MgHfPt2Sb2 [I-42d, #122]; PET-MAD-S 1.6 (machine-learned potential); elastic constant C44: 47.09 GPa; Poisson's ratio (Hill average): 0.341; longitudinal speed of sound in a polycrystal: 3.867 km/s; transverse speed of sound in a polycrystal: 1.899 km/s; elastic Debye temperature: 229.1 K
ordered Cs0.5K0.5O4Br [R-3m, #166]; DFT (r2SCAN); elastic constant C44: 8.49 GPa; Poisson's ratio (Hill average): 0.331; longitudinal speed of sound in a polycrystal: 2.680 km/s; transverse speed of sound in a polycrystal: 1.347 km/s; elastic Debye temperature: 170.3 K
Mg5ZnS5Se [R3]; MACE-MPA-0 (machine-learned potential); elastic constant C44: 20.32 GPa; highest zone-centre vibration of the computed cell: 336.1 cm⁻¹; energy of mixing from Zn6S5Se and Mg6S5Se in the R3 structure: 8.068 meV/atom; Poisson's ratio (Hill average): 0.336; longitudinal speed of sound in a polycrystal: 5.654 km/s; transverse speed of sound in a polycrystal: 2.810 km/s
Fe2CoPd3Ni2 [R3m, #160]; MACE-MPA-0 (machine-learned potential); elastic constant C44: 61.76 GPa; Poisson's ratio (Hill average): 0.328
tetragonal HfO2; DFT (r2SCAN); elastic constant C44: 20.89 GPa; Poisson's ratio (Hill average): 0.349 [expt.: HfO2 (phase not stated): Poisson's ratio = 0.25 (bulk value)]
RhCo2Ni [P3m1, #156]; SevenNet-0 (machine-learned potential); elastic constant C44: 41.63 GPa; Poisson's ratio (Hill average): 0.378; longitudinal speed of sound in a polycrystal: 5.527 km/s; transverse speed of sound in a polycrystal: 2.445 km/s; elastic Debye temperature: 359.5 K
Hf6PdRhCo2Cu2Al6 [P-6, #174]; MACE-MPA-0 (machine-learned potential); elastic constant C44: 93.17 GPa; highest zone-centre vibration of the computed cell: 321.4 cm⁻¹; energy of mixing from Hf3RhCoCuAl3 and Hf3PdCoCuAl3 in the P-6 structure: -0.720 meV/atom; Poisson's ratio (Hill average): 0.330; longitudinal speed of sound in a polycrystal: 4.803 km/s; transverse speed of sound in a polycrystal: 2.417 km/s
CaSnSe2 [P4/mmm, #123]; PBEsol+D3(BJ); elastic constant C44: 14.76 GPa; Poisson's ratio (Hill average): 0.277; longitudinal speed of sound in a polycrystal: 4.403 km/s; transverse speed of sound in a polycrystal: 2.444 km/s; elastic Debye temperature: 275.8 K
Hf3C [P6322, #182]; SevenNet-l3i5 (machine-learned potential); elastic constant C44: 44.40 GPa; Poisson's ratio (Hill average): 0.337; longitudinal speed of sound in a polycrystal: 3.550 km/s; transverse speed of sound in a polycrystal: 1.759 km/s; elastic Debye temperature: 224.4 K
Au3In3Sb [R-3, #148]; MACE-MPA-0 (machine-learned potential); elastic constant C44: 9.32 GPa; Poisson's ratio (Hill average): 0.436; longitudinal speed of sound in a polycrystal: 2.428 km/s; transverse speed of sound in a polycrystal: 0.816 km/s; elastic Debye temperature: 93.90 K
Pd6AuIn8 [R-3, #148]; PET-OMat-S (machine-learned potential); elastic constant C44: 28.86 GPa; Poisson's ratio (Hill average): 0.358; longitudinal speed of sound in a polycrystal: 3.693 km/s; transverse speed of sound in a polycrystal: 1.739 km/s; elastic Debye temperature: 212.6 K
ordered In0.2Ga0.8P0.2Sb0.8 [R3m, #160]; PET-OMat-S (machine-learned potential); elastic constant C44: 23.38 GPa; Poisson's ratio (Hill average): 0.265; Vickers hardness (empirical estimate): 3.764 GPa; longitudinal speed of sound in a polycrystal: 3.892 km/s; transverse speed of sound in a polycrystal: 2.202 km/s; elastic Debye temperature: 236.1 K
Mg3RhAg2 [P4/mmm, #123]; PET-MAD-S 1.6 (machine-learned potential); elastic constant C44: 61.49 GPa; Poisson's ratio (Hill average): 0.271; longitudinal speed of sound in a polycrystal: 4.544 km/s; transverse speed of sound in a polycrystal: 2.547 km/s; elastic Debye temperature: 330.1 K
ordered Mg0.75Zn0.25CN2 [R-3m, #166]; DFT (PBEsol); elastic constant C44: 4.68 GPa; highest zone-centre vibration of the computed cell: 2105 cm⁻¹; energy of mixing from MgCN2 and ZnCN2 in the R-3m structure: 1.118 meV/atom; Poisson's ratio (Hill average): 0.382
Ca4Pt3Ag [R-3m, #166]; MACE-MPA-0 (machine-learned potential); elastic constant C44: 21.82 GPa; Poisson's ratio (Hill average): 0.326; longitudinal speed of sound in a polycrystal: 3.440 km/s; transverse speed of sound in a polycrystal: 1.750 km/s; elastic Debye temperature: 208.2 K
Zn4SeTe3 [P3m1]; PET-MAD-S 1.6 (machine-learned potential); elastic constant C44: 21.41 GPa; Poisson's ratio (Hill average): 0.282